Calculated properties

Q: What does HSE06 give for the complex formed by a Zn-for-Al substitution and a Li-for-Al substitution (Zn_Al–Li_Al) in wurtzite AlN (P6_3mc, no. 186) (charge -1, spin 1, about Cs symmetry, nucleus: N with 2 Al at 1.86 Å, 1 Zn at 1.98 Å and 1 Li at 2.15 Å, 3.49 Å from the atom with the most spin)?
A: The ¹⁴N A-tensor eigenvalue of smallest magnitude is -5.97 MHz, the ¹⁴N principal hyperfine coupling constant (middle by magnitude) is -7.41 MHz, the largest-magnitude principal value of the ¹⁴N hyperfine tensor is 44.1 MHz and the core contribution to A_iso(¹⁴N) is -17.3 MHz.